When NaLiSrSiO4 in I-4 (-3% (001) biaxial strain) is calculated with DFT (PBEsol) (remark: without LO-TO splitting), the ω_max(Γ) is 870 cm^-1. We ran PBEsol+U on BaNiF6 in R-3 and found that its minimum optical phonon frequency ω_min at the Γ point (imaginary modes negative) is 67.02 cm^-1, its ε_∞ (isotropic average) is 3.031 and its isotropically averaged refractive index n(λ → ∞) is 1.741. We ran r2SCAN meta-GGA on Cu3AlNi2O6 in C2/m and found that its magnetic moment is 0.17 μB/atom. In experiments on Cd3N2 (Sc2O3 type, Ia-3), the formation enthalpy is 38.6 kcal/mol, or 0.335 eV/atom (298 K). We ran TPSS on Cd3N2 in R-3c (remark: doubtful: it includes the strain energy of another functional's geometry) and found that its ΔH_f is 0.55 eV per atom.